According to PBEsol+DMFT, CoNiInSb (space group P21) has a maximum long-time d-shell magnetic moment in the paramagnetic phase of 0.196 μB, a largest equal-time local magnetic moment of any d shell of 1.383 μB and a quasiparticle mass enhancement of 1.377.
At the PBEsol+DMFT level, Mn3FeB4 (space group Pm) shows a maximum long-time d-shell magnetic moment in the paramagnetic phase of 1.162 μB and a largest equal-time local magnetic moment of any d shell of 2.185 μB.
According to PBEsol+DMFT, iron tetranitride (space group P-1) has a maximum long-time d-shell magnetic moment in the paramagnetic phase of 0.262 μB and a largest equal-time local magnetic moment of any d shell of 1.332 μB.
According to PBEsol+DMFT, a Pb-on-Ge substitution (Pb_{Ge}) in MnCoGe (space group P63/mmc) (1 of 12 replaced) has a maximum long-time d-shell magnetic moment in the paramagnetic phase of 2.848 μB and a largest equal-time local magnetic moment of any d shell of 3.163 μB.
According to PBEsol+DMFT, MnFeAl2 (space group Cmcm) has a maximum long-time d-shell magnetic moment in the paramagnetic phase of 2.131 μB and a largest equal-time local magnetic moment of any d shell of 2.612 μB.
At the PBEsol+DMFT level, Cr substituting for Si in Si (space group Ia-3) (1 in 64) shows a maximum long-time d-shell magnetic moment in the paramagnetic phase of 3.215 μB and a largest equal-time local magnetic moment of any d shell of 3.492 μB.
At the PBEsol+DMFT level, PrPd2Si2 (space group I4/mmm) (remark: not the ground state) shows a maximum long-time d-shell magnetic moment in the paramagnetic phase of 0.000 μB and a largest equal-time local magnetic moment of any d shell of 0.759 μB.
At the PBEsol+DMFT level, Co3Se4O10Cl2 (space group C2/m) shows a maximum long-time d-shell magnetic moment in the paramagnetic phase of 2.878 μB and a largest equal-time local magnetic moment of any d shell of 2.901 μB.
At the PBEsol+DMFT level, Mn4FeAl5 (space group P4/mmm) shows a maximum long-time d-shell magnetic moment in the paramagnetic phase of 2.226 μB and a largest equal-time local magnetic moment of any d shell of 2.737 μB.
At the PBEsol+DMFT level, a neutral Co-site vacancy (V_{Co}) (14-fold site) in Ti2Co4Al3 (space group P-3m1) (supercell of 36 atoms) shows a maximum long-time d-shell magnetic moment in the paramagnetic phase of 0.375 μB and a largest equal-time local magnetic moment of any d shell of 1.601 μB.
According to PBEsol+DMFT, the (001) surface of Mo2IrNiGe2 (space group P-4m2) (6.3 Å film) has a maximum long-time d-shell magnetic moment in the paramagnetic phase of 0.727 μB, a largest equal-time local magnetic moment of any d shell of 1.915 μB and a quasiparticle mass enhancement of 1.691.
At the PBEsol+DMFT level, a PdIrTe3(010) slab (space group Cmc21) (10.4 Å thick layer) shows a maximum long-time d-shell magnetic moment in the paramagnetic phase of 0.032 μB, a largest equal-time local magnetic moment of any d shell of 0.721 μB and a quasiparticle mass enhancement of 1.010.
According to PBEsol+DMFT, a CoPt5(10-10) slab (space group P-62m) (4.1 Å thick layer) has a maximum long-time d-shell magnetic moment in the paramagnetic phase of 1.883 μB and a largest equal-time local magnetic moment of any d shell of 2.015 μB.
According to PBEsol+DMFT, VPd3 (space group Pm-3m) has a maximum long-time d-shell magnetic moment in the paramagnetic phase of 1.606 μB and a largest equal-time local magnetic moment of any d shell of 2.376 μB.
According to PBEsol+DMFT, Ba2CuO3 (space group Immm) has a maximum long-time d-shell magnetic moment in the paramagnetic phase of 0.053 μB, a largest equal-time local magnetic moment of any d shell of 0.689 μB and a quasiparticle mass enhancement of 1.200.
According to PBEsol+DMFT, CaVB4 (space group P6/mmm) has a maximum long-time d-shell magnetic moment in the paramagnetic phase of 0.154 μB and a largest equal-time local magnetic moment of any d shell of 1.771 μB.
At the PBEsol+DMFT level, SmRuGe (space group P4/nmm) shows a maximum long-time d-shell magnetic moment in the paramagnetic phase of 0.085 μB, a largest equal-time local magnetic moment of any d shell of 1.468 μB and a quasiparticle mass enhancement of 1.057.
According to PBEsol+DMFT, barium ferroniobate (space group Fm-3m) (remark: not the ground state) has a maximum long-time d-shell magnetic moment in the paramagnetic phase of 4.702 μB and a largest equal-time local magnetic moment of any d shell of 4.730 μB.
At the PBEsol+DMFT level, an ultrathin sheet of MnAsS4 shows a maximum long-time d-shell magnetic moment in the paramagnetic phase of 2.434 μB and a largest equal-time local magnetic moment of any d shell of 2.820 μB.
According to PBEsol+DMFT, Ru3Ir8 (space group C2/m) has a maximum long-time d-shell magnetic moment in the paramagnetic phase of 0.128 μB, a largest equal-time local magnetic moment of any d shell of 1.559 μB and a quasiparticle mass enhancement of 1.062.
At the PBEsol+DMFT level, a Fe-on-Pt substitution (Fe_{Pt}) in PtCu3 (space group Pm-3m) (x_Fe = 25%) shows a maximum long-time d-shell magnetic moment in the paramagnetic phase of 2.569 μB and a largest equal-time local magnetic moment of any d shell of 2.715 μB.
At the PBEsol+DMFT level, Ni substituting for W in delta-WN (space group P-6m2) (1 in 18) shows a maximum long-time d-shell magnetic moment in the paramagnetic phase of 0.000 μB and a largest equal-time local magnetic moment of any d shell of 0.565 μB.
According to PBEsol+DMFT, VSn2TaSe8 (space group P2/m) has a maximum long-time d-shell magnetic moment in the paramagnetic phase of 1.396 μB and a largest equal-time local magnetic moment of any d shell of 2.153 μB.
At the PBEsol+DMFT level, an YVGe(100) slab (space group P4/nmm) (7.7 Å thick layer) shows a maximum long-time d-shell magnetic moment in the paramagnetic phase of 0.582 μB, a largest equal-time local magnetic moment of any d shell of 2.077 μB and a quasiparticle mass enhancement of 1.236.